{"formula": "amorphous Al2O3 sandwiched between TaN(001) electrodes with 4.8 additional O atoms/nm²", "case": "Ta atom (bonded to 5 N at 2.04 to 2.31 Å; 2.0 Å from the defect's centre; in the electrode's outer plane) at an O vacancy (2.0 Å into the amorphous Al2O3 from the electrode's outer plane) in a stack", "xc": "LAK ΔSCF on r2SCAN geometries", "remark": "atoms' shifts narrowly missed their lab check; one small model of the interface; the stack has a lower, rebuilt form; a lower structure may be missing", "defect-induced shift in the Ta 4f binding energy of the same atom [eV]": -0.73}
{"formula": "4H-SiC", "case": "interstitial Ta atom, 4H polytype, charge +3, atom: Ta with 6 C at 1.93 to 2.64 Å and 5 Si at 2.27 to 2.50 Å, part of the defect", "xc": "r2SCAN ΔSCF", "remark": "such values missed their lab check, which had only other elements; the frozen core may make Ta's shifts 10 to 20% too large", "ΔEB(Ta 4f) relative to Ta_Si (q = +1) [eV]": -0.43, "initial-state Ta 4f binding-energy shift with respect to the Ta_Si defect with charge +1 [eV]": -0.30, "final-state contribution to the Ta 4f core-level shift relative to Ta on the Si site in charge state +1 [eV]": -0.13}
{"formula": "cassiterite (SnO2)", "case": "Ta-on-Sn substitution adjacent to a Zn-on-Sn substitution, charge -1, atom: Ta with 6 O at 1.88 to 2.10 Å, part of the defect", "xc": "HSE06 ΔSCF on r2SCAN geometries", "remark": "such values missed their lab check, which had only other elements; the frozen core may make Ta's shifts 10 to 20% too large", "ΔEB(Ta 4f) relative to Ta_Sn (q = +1) [eV]": -1.24}
{"formula": "monoclinic HfO2", "sg": "P21/c", "case": "interstitial Ta, charge -1, atom: Ta with 6 O at 2.09 to 2.34 Å and 4 Hf at 2.61 to 2.85 Å, part of the defect", "xc": "PBEsol ΔSCF on r2SCAN geometries", "remark": "such values missed their lab check, which had only other elements; the frozen core may make Ta's shifts 10 to 20% too large", "ΔEB(Ta 4f) relative to Ta_Hf (q = +1) [eV]": -5.12}